First-principles data

r2SCAN+rVV10 run on perovskite BaZrO3 with 2 Er for Zr and 1 O vacancy in 8 formula units, lowest arrangement found, stress-free, space group Pmm2, pseudocubic axes a ≤ b ≤ c (remark: not checked against measurements; includes local shifts around the defects) finished: avg. Zr polar shift ∥ a = 0.000 Å, polar displacement parallel to b averaged over zirconium sites = 0.021 Å, c component of the average Zr polar displacement = 0.000 Å
r2SCAN+rVV10 run on 8-formula-unit perovskite BaZrO₃ cell containing 2 Ga in place of Zr and 1 vacant O site, most favourable arrangement found, vanishing stress tensor, Amm2, pseudocubic setting with a ≤ b ≤ c (remark: not checked against measurements; its symmetry isn't settled; includes local shifts around the defects) finished: avg. Zr polar shift ∥ a = 0.000 Å, polar displacement parallel to b averaged over zirconium sites = 0.000 Å, c component of the average Zr polar displacement = 0.000 Å, ionic polarization P_ion (nominal charges) = 0.1 μC/cm²